First-principles data

Formula  Symmetry  Theory  Result
Ba5ScSe6  C2/m, No. 12  r²SCAN+rVV10  occupation n_5p per Ba atom 6.0; band center ε_5p − EF of occupied Ba states -14.38 eV; occupation n_3d per Sc atom 1.6; occupation n_4p per Se atom 5.3; band center ε_4p − EF of occupied Se states -3.64 eV
TiNb3C2As2  P3m1  r2SCAN meta-GGA  imaginary part of the dielectric constant due to interband transitions at 3 eV 15; imaginary part of the dielectric constant due to interband transitions at 5 eV 11
Cu2Te2O5Cl2  P-4, No. 81  r²SCAN+U  Cl-site Vzz 11.7 ×10²¹ V/m²; chlorine electric field gradient (EFG) asymmetry parameter 0.27; Cl quadrupolar coupling constant CQ (absolute value) 23.1 MHz; highest Cl NQR frequency 11.7 MHz
La6As2PCl3  C2/m  r²SCAN+rVV10  atomic volume 27.2 Å^3/atom
Bi3O2F5  Pnma, No. 62  r²SCAN with spin–orbit coupling  r2SCAN gap with SOC 3.45 eV
Sr2FeO4  P21/c, No. 14  r²SCAN+U  energy above the convex hull 86 meV atom⁻¹; volumetric mass density 4.69 g/cc
LuF3  P-3m1, No. 164  r2SCAN meta-GGA  me* 0.53 m0
CaMnO2  Fd-3m, No. 227  r²SCAN+U  atomic volume 12.3 Å^3/atom